trigonal Zr$_2$Ni$_4$GaSb in P$\bar{3}$m1, #164 by r2SCAN => ΔE$_f$ -0.6 eV per atom
orthorhombic SiCN$_2$ in Pmn2$_1$, #31 by LDA (remark: doubtful: it includes the strain energy of another functional's geometry) => ΔE$_f$ -0.3 eV per atom
tetragonal K$_3$OBr in P4/mbm, #127 by PBEsol => ΔE$_f$ -1.4 eV per atom
orthorhombic Cs$_2$Mg$_2$Zn$_6$As$_5$P in Fmm2, #42 by r2SCAN => ΔE$_f$ -0.5 eV per atom
monoclinic WTaAs$_3$ in C2/m, #12 by r2SCAN+SOC (remark: doubtful: it includes the strain energy of another functional's geometry) => ΔE$_f$ -0.2 eV per atom
scheelite-type LuVO$_4$ by PBEsol (remark: doubtful) => ΔE$_f$ -3.0 eV per atom
orthorhombic Sc$_8$In$_2$AlGa in Imm2, #44 by LDA (remark: doubtful: it includes the strain energy of another functional's geometry) => ΔE$_f$ -0.4 eV per atom
hexagonal ZrTaSi in P$\bar{6}$2m, #189 by PBEsol => ΔE$_f$ -0.7 eV per atom
monoclinic YScTe$_3$ in P2$_1$/m, #11 by r2SCAN+rVV10+SOC (remark: doubtful: it includes the strain energy of another functional's geometry) => ΔE$_f$ -1.5 eV per atom
hexagonal FrCsMn$_2$Br$_6$ in P$\bar{6}$m2, #187 by r2SCAN (remark: not the ground state) => ΔE$_f$ -1.7 eV per atom
rhombohedral CdZn$_4$Se$_2$Te$_3$ in R3m, #160 by r2SCAN+SOC (remark: doubtful: it includes the strain energy of another functional's geometry) => ΔE$_f$ -0.6 eV per atom
TiVZn4 in P4/mmm by MACE-MPA-0 (machine-learned potential) => ΔE$_f$ -0.1 eV per atom
tetragonal Ni$_3$Sn in I4/mmm, #139 by LDA (remark: doubtful: it includes the strain energy of another functional's geometry) => ΔE$_f$ -0.1 eV per atom [expt.: Ni3Sn (MgCd3 type, P63/mmc): formation enthalpy -24.6 kcal/mol, or -0.267 eV/atom (298 K)]
tetragonal ScNi$_5$Al$_4$ in P4/mmm, #123 by r2SCAN => ΔE$_f$ -0.6 eV per atom
orthorhombic Cs$_2$PtBi$_2$ in Cmcm, #63 by SCAN+rVV10 (remark: doubtful: it includes the strain energy of another functional's geometry) => ΔE$_f$ -0.4 eV per atom
triclinic CuC$_3$NH$_4$I in P$\bar{1}$, #2 by SOGGA (remark: doubtful: it includes the strain energy of another functional's geometry) => ΔE$_f$ -0.1 eV per atom
orthorhombic Ti$_5$Ge in Cmmm, #65 by OFR2 (remark: doubtful: it includes the strain energy of another functional's geometry) => ΔE$_f$ -0.3 eV per atom
CsK2Au2 in Cmc21 by r2SCAN+SOC (remark: doubtful: it includes the strain energy of another functional's geometry) => ΔE$_f$ -0.2 eV per atom
hexagonal La$_2$YScO$_6$ in P$\bar{6}$m2, #187 by r2SCAN => ΔE$_f$ -3.5 eV per atom
GdNiAl in P-62m by SevenNet-0 (machine-learned potential) => ΔE$_f$ -0.6 eV per atom
orthorhombic Ti$_5$Mo in Cmmm, #65 by RPA@r2SCAN => ΔE$_f$ 0.0 eV per atom
trigonal ZrMoN$_2$ in P31m, #157 by PBEsol => ΔE$_f$ -1.2 eV per atom
orthorhombic Nb$_3$W$_3$Mo$_2$ in Immm, #71 by HSE06 (remark: doubtful: it includes the strain energy of another functional's geometry) => ΔE$_f$ -0.1 eV per atom
SrNiAl2 in R-3m by OFR2 (remark: doubtful: it includes the strain energy of another functional's geometry) => ΔE$_f$ -0.4 eV per atom
orthorhombic Zr$_5$TiZn$_6$ in Cmmm, #65 by LDA (remark: doubtful: it includes the strain energy of another functional's geometry) => ΔE$_f$ -0.3 eV per atom
tetragonal Zr$_5$Ru$_4$Ni in P4/mmm, #123 by MACE-MPA-0 (machine-learned potential) => ΔE$_f$ -0.6 eV per atom
Ta2TiCr3P3 in Amm2 by optB88-vdW => ΔE$_f$ -0.7 eV per atom
orthorhombic In$_2$O$_3$ in Pbcn, #60 by PBEsol => ΔE$_f$ -1.6 eV per atom [expt.: In2O3 (Ia-3): formation enthalpy -222.47 kcal/mol (298 K)]
monoclinic Sc$_8$PdCu$_2$ in C2/m, #12 by SG4 (remark: doubtful: it includes the strain energy of another functional's geometry) => ΔE$_f$ -0.2 eV per atom
tetragonal In$_2$AlNAs$_2$ in I$\bar{4}$m2, #119 by LDA (remark: doubtful: it includes the strain energy of another functional's geometry) => ΔE$_f$ -0.2 eV per atom
BaAgAsTe3 in P21/m by PBEsol => ΔE$_f$ -0.6 eV per atom
NbWMo2C2 in P21 by r2SCAN+D3(BJ) (remark: doubtful: it includes the strain energy of another functional's geometry) => ΔE$_f$ -0.3 eV per atom